Computed values

Q: What does PBEsol give for In₂Ti₅ in #12 (-3% [001] uniaxial strain, lateral dimensions fixed)?
A: The electronic DOS in a window of about ±0.2 eV centered on the Fermi energy is 1.026 states/eV per atom, the E_strain is 11.29 meV/atom and the axial stress under uniaxial loading (tensile positive) is -5.760 GPa.